Computed values

When ullmannite-type IrSbSe (space group P213) is calculated with r2SCAN with spin-orbit coupling, the r2SCAN spin splitting at the valence band maximum is 173 meV, the r2SCAN spin splitting at the conduction band minimum is 72 meV and the r2SCAN VBM valley splitting is 0.000 meV.
We ran r2SCAN with spin-orbit coupling on Mg2CdTe3 (space group Cc) and found that its r2SCAN spin splitting at the valence band maximum is 0.000 meV, its linear spin-splitting coefficient at the valence band maximum (r2SCAN) is 0.04 eV Å, its proportion of Rashba-type spin texture at the VB edge calculated with r²SCAN is 0.00 %, its r2SCAN spin splitting at the conduction band minimum is 0.000 meV and its linear spin-splitting coefficient at the conduction band minimum (r2SCAN) is 0.03 eV Å.
We ran r2SCAN with spin-orbit coupling on stannite Cu2ZnGeS4 (space group I-42m) and found that its r2SCAN spin splitting at the valence band maximum is 0.000 meV, its linear spin-splitting coefficient at the valence band maximum (r2SCAN) is 0.06 eV Å, its proportion of Rashba-type spin texture at the VB edge calculated with r²SCAN is 0.00 %, its r2SCAN spin splitting at the conduction band minimum is 0.000 meV and its linear spin-splitting coefficient at the conduction band minimum (r2SCAN) is 0.09 eV Å.
When the thallium mercury bromide Tl3HgBr5 (space group I4/mcm, no. 140) is calculated with r2SCAN with spin-orbit coupling, the r2SCAN spin splitting at the valence band maximum is 0.000 meV, the linear spin-splitting coefficient at the valence band maximum (r2SCAN) is 0.00 eV Å, the proportion of Rashba-type spin texture at the VB edge calculated with r²SCAN is 0.00 %, the r2SCAN spin splitting at the conduction band minimum is 0.000 meV and the linear spin-splitting coefficient at the conduction band minimum (r2SCAN) is 0.00 eV Å.